Computed values

At the r2SCAN+rVV10 level, trifluoroacetylacetone (enol) adsorbed on Si(111), with one H on each top Si atom (coverage 0.87 per nm², reacted: C5H6O2F3 (with H from the surface, on Si), 1 O-H bond opened and 1 O-H bond formed) (remark: not checked against measurements; other products may be lower) shows a ΔE_ads, reactive, from the gas phase (exothermic < 0) of -1.39 eV.

According to vdW-DF2, SiHMe3 adsorbed on bare Ta(110) (coverage 0.81 per nm², reacted: split into SiC3H9 (on Ta) and H (on Ta), 1 Si-H bond opened) (remark: the same calculation in r2SCAN+rVV10 missed its lab check; other products may be lower) has a ΔE_ads, reactive, from the gas phase (exothermic < 0) of -1.08 eV.

At the vdW-DF2 level, Hacac (enol) on bare IrO2(110) (coverage 0.83 per nm², reacted: split into C5H7O2 (on Ir) and H (on O), 1 C-H bond opened) (remark: the same calculation in r2SCAN+rVV10 missed its lab check; the thin slab distorts; other products may be lower) shows a ΔE_ads, reactive, from the gas phase (exothermic < 0) of -3.00 eV.

According to RPBE-D3//r2SCAN+rVV10, ZrCl4 on sphalerite-type ZnS(110) with one H2S per top Zn, a third of which are split into SH and H (coverage 0.82 per nm², reacted: its Zr on 2 S, 1 of its Cl on 1 Zn, H2S came loose from the slab, and in the surface 1 S-Zn and 1 S-H bonds opened and 1 S-H bond formed) (remark: not checked against measurements; other products may be lower) has a ΔE_ads, reactive, from the gas phase (exothermic < 0) of -0.86 eV.